Calculated properties

ωB97M-V//ωB97X-D3(BJ) predicts that gaseous YCl3(py) (name: trichloro(pyridine)yttrium) has a Cl 3p contribution to the hole orbital after ionisation without geometry relaxation of 100 % and an RMS radius of the vertically ionized orbital of 2.6 Å.